Computed values

When an O atom (bonded to 3 In and 1 Zn; to 3 In without the defect; 3.01 Å from the defect) at interstitial H (charge -1; as H on metal; nearest metals Zn at 1.7 Å, In at 1.9 Å, Ga at 3.1 Å, Ga at 3.4 Å and Zn at 3.4 Å) in amorphous InGaZnO$_4$ with a low mass density of 5.53 g cm⁻³ is calculated with r²SCAN (remark: such values missed their lab check; a learned potential made the glass; usually not the lowest form at this charge; the sign means little, as η is near 1), the ¹⁷O quadrupole coupling C_Q (eQV_zz/h) is 1.17 MHz and the quadrupolar asymmetry parameter η$_Q$ is 0.91.